When Ti3Pb3S2O2 (C2) is calculated with DFT-PBE, the ρ$_{calc}$ is 7.093 g/cm3, the ⟨d$_{NN}$⟩ is 2.303 angstrom, the a is 9.790 angstrom, the lattice constant b is 7.020 angstrom, the c-axis lattice parameter is 6.644 angstrom and the angle β between the conventional lattice vectors a and c is 118.0 deg.